First-principles data

We ran r2SCAN+rVV10 on one Cl2 molecule in organosilicate glass (SiCOH) with CH3/Si = 2/3 (Si27C18O45H54 model) (most favorable site in one cell, center to nearest glass atom 2.41 Å before insertion, shortest contact after insertion 2.86 Å for Cl–H) (remark: not checked against measurements; the glass is a bond-switching model; for the intact gas, which may also react with the glass) and found that its solution energy (from the free gas, negative if bound) is -0.44 eV and its zero-point correction to the solution energy is 0.02 eV. We ran optB86b-vdW on r2SCAN geometries on Na diffusion by exchange with a vacancy in cubic Al3Sc intermetallic (space group Pm-3m) (occupying the Al lattice site, associated with a missing Al atom) (remark: not checked against measurements) and found that its solute-vacancy binding energy (positive if they attract) is 0.00 eV. When Cr(B) in zinc-blende BP (defect density 1e20 cm-3, +1 charge state, 2 unpaired spins, electron-phonon scattering not included) is calculated with r2SCAN + T-matrix and Boltzmann transport (remark: this method missed its lab check on dopants that give free carriers; leaves out scattering by the defect's spin or reorientation), the reduction of the lattice thermal conductivity at 300 K is 68 % and the added thermal resistivity at 300 K is 4.6 m K/kW. When the aqueous GeH3-H + OH⁻ reaction (Ge-H bond broken) (with 3 extra explicit water molecules and 1 M etchant, via an associative route) is calculated with r2SCAN-D4/SMD//B3LYP-D4 (remark: this method missed its lab check; the change with temperature is unreliable; rough, as its top isn't a saddle; ωB97M-V's barriers for Ge and SiGe are far above those from measured etch rates), the log10 of the Eyring rate per bond in s⁻¹ (80 °C, 1 mol/L of etchant) is -5.5. We ran HSE06+rVV10 on r2SCAN+rVV10 geometries on Mo adatom on a free-standing 1H-WS2 monolayer with a V_S2 column vacancy (top and bottom S of the same column missing) (remark: the same calculation in r2SCAN+rVV10 missed its lab check) and found that its binding energy (at its deepest site, against the free atom, positive if bound) is 3.49 eV, its energy relative to the free atom (at the transition state for passing through) is -0.05 eV, its energy relative to an adatom on the pristine sheet (at its deepest site) is -2.69 eV and its energy relative to an adatom on the pristine sheet (at the transition state for passing through) is 0.74 eV. We ran DD-r2SCAN on a vacancy of C in 4H-SiC (space group P63mc) (in its lowest form at each charge) (remark: not checked against measurements) and found that its lowest principal value of the elastic dipole (positive if it expands the crystal) (charge 0) is -13.3 eV, its middle principal value of the elastic dipole (positive if it expands the crystal) (charge 0) is -8.8 eV and its highest principal value of the elastic dipole (positive if it expands the crystal) (charge 0) is 14.1 eV. We ran detailed balance with unit sticking on RPBE//rev-vdW-DF2 on HF_ads on molybdenum (110) (remark: the same calculation in rev-vdW-DF2 missed its lab check on binding energies) and found that its log10 of the desorption rate constant in s⁻¹ (200 °C) is 13.7, its log10 of the desorption rate constant in s⁻¹ (300 °C) is 13.7 and its log10 of the desorption rate constant in s⁻¹ (400 °C) is 13.7. We ran r2SCAN meta-GGA on an O atom (bonded to 1 In and 2 Ga; 3.41 Å from the defect) at interstitial H (charge +1; as a hydroxyl; nearest metals Ga at 2.4 Å, In at 2.5 Å, Ga at 2.7 Å, Ga at 2.8 Å and In at 3.2 Å) in amorphous In-Ga-Zn oxide (In:Ga:Zn = 2:2:1) (remark: not checked against measurements; a learned potential made the glass; without the cell's charged background, about 0.2 eV higher per unit of positive charge; with the core hole its sign may differ) and found that its initial-state O 1s binding-energy shift (relative to its element's mean in the defect-free film) is -0.33 eV and its initial-state O 1s binding-energy shift (relative to the same atom without the defect) is 0.04 eV. When CsCl-type RuAl (Fuchs–Sondheimer p = 0, no grain-boundary scattering, averaged over orientations) is calculated with r2SCAN + a Boltzmann size-effect model (remark: not checked against measurements; its bulk resistivity comes from a calculation that missed its lab check), the thin-film resistivity at 295 K (5 nm thick) is 12.3 μΩ cm, the thin-film resistivity at 295 K (10 nm thick) is 9.51 μΩ cm, the thin-film resistivity at 295 K (20 nm thick) is 8.03 μΩ cm and the thin-film resistivity at 295 K (50 nm thick) is 7.17 μΩ cm. When the reaction O-MoCl4* + H2O + H2O → O-MoCl3(OH)* + HCl + H2O (co-reactant's ligand exchange; following O-H* + MoCl5 → O-MoCl4* + HCl; the grafted Mo is bonded to one O of the surface) on α-cristobalite SiO2(101) terminated by 4.9 non-geminal single silanol groups per nm² (1.63 nm² surface cell) is calculated with r2SCAN+rVV10, the zero-point correction to the co-adsorption energy of both molecules before reaction is 0.21 eV and the zero-point correction to the reaction energy (from the separated reactants to the separated products) is -0.05 eV. We ran PBE0-D3(BJ) on the gas-phase reaction Ti(OMe)3(OEt) → Ti(OMe)2(OEt) + OMe and found that its Ti-O distance to the leaving ligand in the reactant is 1.799 Å, its total Wiberg-Mayer bond order to the leaving ligand is 0.94, its relaxed force constant of the bond that breaks is 328 N/m, its Bader charge on the leaving ligand in the reactant is -0.59 e and its electronic dissociation energy to unrelaxed fragments is 430 kJ/mol. We ran ωB97M(2) with measured sublimation enthalpies on the reaction Rh(EtCp)(chd)(g) + 35/2 H2(g) → Rh(s) + 13 CH4(g) (chd: 1,3-cyclohexadiene) (remark: the same calculation in ωB97M-V missed its lab check) and found that its reaction enthalpy at 298 K is -12.22 eV. We ran ωB97M-V without VV10//ωB97X-D3(BJ) on gaseous Ba(OH)2 (name: dihydroxobarium) (remark: not checked against measurements) and found that its mean static electronic polarizability is 6.76 Å³. When a free-standing (101) slab of tetragonal (P42/nmc) HfO2 with 6 cation layers (indices referred to a 3.6 × 3.6 × 5.2 Å cell, clean surfaces, 2 Dy substituting for Hf and 1 O vacancy per 45 Å² surface cell, dopants in the second cation layer from the surface) is calculated with one-shot HSE06 on r2SCAN+rVV10 orbitals and geometries (remark: not checked against measurements; the doped film is only metastable; the k-mesh can miss a band edge; 4f levels left out), the ionisation energy (face near the dopants) is 6.77 eV, the ionisation energy (far face) is 7.90 eV, the electron affinity (face near the dopants) is 1.60 eV, the electron affinity (far face) is 2.73 eV and the calculated band gap (counting any surface states) is 5.17 eV. When the reaction Ru(CH3NC(CH3)NCH2)(Me-amd)(CO)2* → Ru(Me-amd)(CO)2* + CH3NC(CH3)NCH2* on Ru(0001) (Me-amd: N,N'-dimethylacetamidinate) is calculated with r2SCAN+rVV10//rev-vdW-DF2 (remark: the same calculation in rev-vdW-DF2 missed its lab check; the barrier may be far too high, as the path may not begin at the reactant's lowest pose; no saddle, as the path falls straight to the products), the energy of the proposed path's top above the adsorbed reactant is 0.33 eV. We ran HISS on an As DB (backed by 2 Ga) near the Al2O3/GaAs(001) interface (As-terminated GaAs) (0.7 Å into the GaAs from interface 1, the upper As-terminated (001) face of GaAs against Al2O3, total charge 0, reaction: among the atoms of As• + HF, a step that breaks As-As, O-Al and F-H and forms As-H, As-As and Al-F) (remark: one path at one site in one model; a more direct path may be much lower; an end point may not be fully relaxed; may include a change elsewhere in the stack; not checked against measurements) and found that its energy of the transition state relative to the neutral dangling bond alone and HF in the gas is 0.28 eV.